Simulation summary

CaCoSi2 [P21/m], (100) surface by RPBE (remark: on (100), N next to Ca, H to Ca and Si) => Ea(NH3(g) dissociative adsorption, RPBE) 0.36 eV, ΔE‡(NH3* dissociation, RPBE) 0.99 eV, RPBE energy of the NH3 dissociation transition state relative to the gas-phase molecule and clean surface 0.36 eV